Simulation summary

1. reaction H2O2 + Si(OH)2(GeH3)2 → Si(OH)2(OOH)(GeH3) + GeH4 in aqueous solution, purely implicit solvation in pure water, undissociated molecules at 1 M: PBE0-D3(BJ)/SMD//B3LYP-D4 (remark: checked against only a few measurements) free-energy change ΔG from reactants to products at 25 °C -69.9 kJ/mol
2. aqueous conversion of SiF3(NHSiH3) and H3PO4 into SiH3(NH2) and SiF3(OP(O)(OH)2), purely implicit solvation in pure water, undissociated molecules at 1 M: ωB97M-V/SMD//B3LYP-D4 (remark: checked against only a few measurements) free-energy change ΔG from reactants to products at 25 °C -6.0 kJ/mol, electronic energy of reaction -6.4 kJ/mol
3. reaction H3PO4 + GeCl3(OGeH3) → P(O)(OH)2(OGeCl3) + GeH3(OH) in aqueous solution, purely implicit solvation in pure water, undissociated molecules at 1 M: PBE0-D3(BJ)/SMD//B3LYP-D4 (remark: checked against only a few measurements) free-energy change ΔG from reactants to products at 25 °C 23.9 kJ/mol
4. reaction HF + Ge(OH)(GeH3)3 → GeH4 + GeF(OH)(GeH3)2 in aqueous solution, purely implicit solvation in pure water, undissociated molecules at 1 M: ωB97M-V/SMD//B3LYP-D4 (remark: checked against only a few measurements; the continuum hydrates HF too weakly) free-energy change ΔG from reactants to products at 25 °C -46.5 kJ/mol, electronic energy of reaction -36.5 kJ/mol